{"compound": "orthorhombic HfZrS", "space_group": "Imm2", "method": "r²SCAN", "average distance from Zr to its 3 nearest neighbors [Å]": 2.646}
{"compound": "6H-ZnS", "space_group": "P63mc", "system": "neutral Zn vacancy (site 1 of 3), 36-atom cell, Zn-rich", "method": "LDA", "remark": "doubtful: it includes the strain energy of another functional's geometry", "formation energy E_f [eV]": 4.31}